First-principles data

## monoclinic Pb₂Sn₃O₈ in C2/m
DFT-PBEsol results
atomic volume: 15.5 A^3/atom